DFT results

formula  symmetry  case  method  formation energy per atom [eV/atom]  measured
orthorhombic Ag1 Ca2 Se4 Y1  Cmmm  -  r²SCAN+rVV10  -1.86  -
tetragonal Ca1 Mg1 Sn2 Sr2  P-4m2  -  r²SCAN+rVV10  -0.73  -
monoclinic Bi3 Hf1 Rb3  Cm  -  PBE  -0.18  -
α-lanthanum disulfide  P21/c  -  r²SCAN+rVV10  -2.18  LaS2 (phase not stated): formation enthalpy -145 kcal/mol, or -2.096 eV/atom (298 K)
monoclinic lithium zinc vanadate  Pc  -  r²SCAN  -2.29  -
trigonal As1 Na8 Pd3  P3m1  spin-restricted  r²SCAN  -0.17  -
orthorhombic Cu2 In1 Zn1  Pnma  -  r²SCAN  -0.03  -
monoclinic F2 Mo1 O3 Rb2  Pm  -  r²SCAN  -2.58  -